crystal	space group	case	theory	remark	surface energy per unit area [J/m^2]
trigonal Co3Si2(11-22) surface	P-3m1, no. 164	NM calculation	r²SCAN	-	2.41
orthorhombic La3Si4(001) surface	Immm, no. 71	-	r²SCAN	-	0.68
cubic calcium indate(311) surface	Fd-3m, no. 227	-	r²SCAN	-	1.32
tetragonal ordered GaSb0.75As0.25(211) surface	I-42m, no. 121	-	r2SCAN+rVV10	-	0.78
tetragonal Cu2BeSiTe4(112) surface	I-42m, no. 121	-	r²SCAN	may be polar	0.45
tetragonal MnFe4SiB2(102) surface	I4/mcm, no. 140	-	r²SCAN	-	2.40
orthorhombic CaHo2ZrN4(111) surface	Fmm2, no. 42	-	r²SCAN	-	1.48
B2 HfRu(110) surface	-	-	r²SCAN	-	2.54